PtAg5 (space group P-62m)
functional: LDA+SOC
density of states within about 0.2 eV of the Fermi level: 0.336 states/eV per atom

orthorhombic AlCuNi2 (space group Pmmm)
functional: WC
density of states within about 0.2 eV of the Fermi level: 0.348 states/eV per atom
mean Fermi velocity: 5.616 10⁵ m/s
energy relative to the P4/mmm structure: 48.56 meV/atom

La3Sb2Se (space group P-3m1)
functional: TM
density of states within about 0.2 eV of the Fermi level: 0.357 states/eV per atom

tetragonal BaGe2Mg2 (space group I4/mmm)
functional: WC
density of states within about 0.2 eV of the Fermi level: 0.349 states/eV per atom

tetragonal Ag2PdPt (space group P4/mmm)
functional: MS1
density of states within about 0.2 eV of the Fermi level: 0.569 states/eV per atom
mean Fermi velocity: 5.991 10⁵ m/s

tetragonal LaSnZn (space group I4/mmm), on the lattice of MgLaSn
functional: PBEsol
remark: doubtful: the average over energy may be far from the value at the Fermi level itself, and can even change the other way
density of states within about 0.2 eV of the Fermi level: 0.453 states/eV per atom

Ge2Te3 (space group R-3m)
functional: r2SCAN
density of states within about 0.2 eV of the Fermi level: 0.529 states/eV per atom

orthorhombic GaSe2Y3 (space group Immm), +2% biaxial strain in the (001) plane
functional: optB88-vdW
density of states within about 0.2 eV of the Fermi level: 0.267 states/eV per atom